Simulation summary

formula; space group; case; method; distance from the K atom to its nearest neighbour, Al (charge +1) [Å]
AlSb; F-43m; K interstitial (K(i)); hybrid DFT (HSE06); 2.86